First-principles data

1. tetragonal Cs$_5$HI$_4$ (space group No. 83), against: Si: G0W0 from r2SCAN computed electronic energy gap E$_g$ in the G0W0 approximation 5.31 eV
2. tetragonal Li$_4$O$_3$H$_2$ (space group No. 139): G0W0 from r2SCAN computed electronic energy gap E$_g$ in the G0W0 approximation 7.48 eV
3. tetragonal Ba$_2$PO$_4$I (space group No. 140): G0W0 from r2SCAN computed electronic energy gap E$_g$ in the G0W0 approximation 5.67 eV
4. monoclinic Ta$_3$InCdHgTl$_2$O$_{14}$ (space group No. 15): G0W0 from r2SCAN computed electronic energy gap E$_g$ in the G0W0 approximation 2.31 eV